{"formula": "C6H6O7", "sg": "P212121", "case": "P = 1 GPa", "xc": "DFT-LDA", "direction-averaged hole mass mh (harmonic mean) [m_0]": 7.321}
{"formula": "Hf1 Nb1 S3 Te1", "sg": "P3m1", "xc": "PBEsol+DMFT", "highest long-lived on-site d-electron moment in the paramagnetic (PM) phase [μB]": 0.257, "largest instantaneous d-shell magnetic moment [μB]": 1.692, "QP mass enhancement": 1.163}
{"formula": "NdIrP", "sg": "I41md", "xc": "r²SCAN", "heat of formation [eV atom⁻¹]": -1.31}
{"formula": "Pb1 S2 Sn1", "sg": "Amm2", "xc": "rVV10", "average electron effective mass [m_0]": 0.24}
{"formula": "As2 O6 U1", "sg": "P-3m1", "xc": "DD-RSH-CAM", "calculated band gap [eV]": 3.12}
{"formula": "GeTeSe", "sg": "P-3m1", "xc": "r2SCAN+rVV10", "D_calc [g/cm^3]": 6.025, "avg. NN distance rNN [Å]": 2.672, "a [Å]": 3.707, "lattice parameter c [Å]": 25.87, "average distance from the Ge site to its 6 nearest neighbors [Å]": 2.691, "measured": "GeTeSe (β): density 5.2 g/cm³ (after shock compression)"}
{"formula": "Cd2 Pt1 Sr1", "sg": "Cmcm", "xc": "v2-sregTM", "DOS near EF (about ±0.2 eV) [states/eV per atom]": 0.488}
{"formula": "Hf1 Mn1 Sb2", "sg": "P-3m1", "xc": "r²SCAN", "heat of formation [eV atom⁻¹]": -0.45}
{"formula": "Ir8Ni", "sg": "I4/mmm", "case": "+1.5% uniaxial strain along [100], other dimensions held", "xc": "HSEsol+SOC", "DOS near EF (about ±0.2 eV) [states/eV per atom]": 0.868}
{"formula": "Hf3 O1 Si1", "sg": "Cmcm", "case": "P = 4.5 GPa", "xc": "r²SCAN", "volume [Å^3/atom]": 15.3}
{"formula": "Ta2SnO6", "sg": "C2/m", "case": "-2.4% biaxial strain in the (001) plane", "xc": "HSE", "calculated smallest direct gap [eV]": 3.719}
{"formula": "NiGe", "sg": "P213", "case": "-1% uniaxial strain along [111]", "xc": "GGA-PBEsol", "E_strained − E_unstrained [meV per atom]": 0.571, "longitudinal stress in uniaxial tension (+) or compression (−) [GPa]": -1.316}
{"formula": "SrZrSb2", "sg": "R-3m", "xc": "MS2", "DOS near EF (about ±0.2 eV) [states/eV per atom]": 0.228, "average vF [10⁵ m/s]": 5.781}
{"formula": "mawsonite (Cu6Fe2SnS8)", "case": "(001)-plane biaxial strain: -1.5%", "xc": "r²SCAN", "remark": "not the ground state", "a [Å]": 7.478, "lattice parameter c [Å]": 5.389, "D_calc [g/cm^3]": 4.783, "avg. NN distance rNN [Å]": 2.285, "shortest Fe nearest-neighbour distance [Å]": 2.306, "longest Fe bond length in the first coordination shell [Å]": 2.308, "measured": "unstrained Cu6Fe2SnS8 (mawsonite, P-4m2): density 4.65 g/cm³ (X-ray density, X-ray diffraction); unstrained Cu6Fe2SnS8 (mawsonite, tetragonal, P-4m2): a = 10.745 Å (larger tetragonal cell, c = 1071.1 pm)"}
{"formula": "Te4 Ti1 Zr1", "sg": "P2/m", "case": "ε_[001] = -1%, uniaxial", "xc": "v2-sregTM", "calculated band gap [eV]": 0.00}
{"formula": "Cd5 La1 Sr4", "sg": "P4/mmm", "xc": "GGA-PBEsol", "C33 [GPa]": 47.90, "C44 [GPa]": 25.25, "ν_VRH": 0.257, "longitudinal wave velocity of the polycrystalline aggregate [km s⁻¹]": 3.147, "transverse elastic wave velocity in the polycrystal [km s⁻¹]": 1.801, "Debye characteristic temperature from elastic data [K]": 189.9}
{"formula": "Au3 Mn1", "sg": "I4/mmm", "xc": "GGA-PBEsol", "remark": "not the ground state", "D_calc [g/cm^3]": 16.36, "avg. NN distance rNN [Å]": 2.827, "a [Å]": 4.042, "lattice parameter c [Å]": 16.04, "average distance from the Au site to its 12 nearest neighbors [Å]": 2.851}
{"formula": "Bi1 P2 Sc3", "sg": "P63/mmc", "xc": "GGA-PBEsol", "heat of formation [eV atom⁻¹]": -1.30}
{"formula": "tetragonal SrRuO3", "sg": "I4/mcm", "xc": "SevenNet-0 (machine-learned potential)", "heat of formation [eV atom⁻¹]": -1.80}
{"formula": "Al1 N2 Nb3", "sg": "P63/mmc", "xc": "GGA-PBEsol", "remark": "without LO-TO splitting", "highest Γ-point phonon frequency [cm^-1]": 553}
{"formula": "Al6 Ni1 Pt1 Ti4", "sg": "Imm2", "xc": "DFT-LDA", "remark": "doubtful: it includes the strain energy of another functional's geometry", "heat of formation [eV atom⁻¹]": -0.55}
{"formula": "Cs2 O2 Pd1", "sg": "Immm", "xc": "SevenNet-l3i5+D3(BJ) (machine-learned potential)", "heat of formation [eV atom⁻¹]": -0.93}
{"formula": "AgPO3", "sg": "R-3", "xc": "GGA-PBEsol", "C33 [GPa]": 186.6, "C44 [GPa]": 18.17, "ν_VRH": 0.339}
{"formula": "Mg4CdZnS6", "sg": "P2/m", "case": "at 4 GPa", "xc": "r2SCAN+D4", "average electron effective mass [m_0]": 0.33}
{"formula": "P2TeSeS", "sg": "C2/m", "xc": "r2SCAN+D3(BJ)", "average electron effective mass [m_0]": 0.31}
{"formula": "Fe2 Ni5 Pd2", "sg": "C2/m", "xc": "GGA-PBEsol", "DOS near EF (about ±0.2 eV) [states/eV per atom]": 0.821, "spin polarization near EF [%]": -60.79, "highest spin magnetic moment among all atomic sites [μB]": 2.887}
{"formula": "B1 C1 Sc6", "sg": "P2/m", "xc": "MACE-MPA-0 (machine-learned potential)", "heat of formation [eV atom⁻¹]": -0.14}
{"formula": "Cu1 Ir1 Ti2 Zr2", "sg": "P4/mmm", "xc": "DFT-LDA", "DOS near EF (about ±0.2 eV) [states/eV per atom]": 0.618}
{"formula": "Au3 Li4 Sb1", "sg": "I4/mmm", "xc": "PET-MAD-S 1.6 (machine-learned potential)", "volume [Å^3/atom]": 16.3}
{"formula": "Ge1 In4 Sb2 Te1", "sg": "I-42m", "xc": "r²SCAN", "C44 [GPa]": 28.11, "ν_VRH": 0.286, "longitudinal wave velocity of the polycrystalline aggregate [km s⁻¹]": 3.610, "transverse elastic wave velocity in the polycrystal [km s⁻¹]": 1.975, "Debye characteristic temperature from elastic data [K]": 202.4}
{"formula": "Fe1 Ni2 Ti1", "sg": "I4/mmm", "xc": "PET-OMat-S (machine-learned potential)", "C44 [GPa]": 102.4, "ν_VRH": 0.306, "longitudinal wave velocity of the polycrystalline aggregate [km s⁻¹]": 5.753, "transverse elastic wave velocity in the polycrystal [km s⁻¹]": 3.044, "Debye characteristic temperature from elastic data [K]": 441.8}
{"formula": "Be2 Hg1 Se3 Te1 Zn1", "sg": "Cm", "case": "(001)-plane biaxial strain: +1.6%", "xc": "r²SCAN", "average electron effective mass [m_0]": 0.14}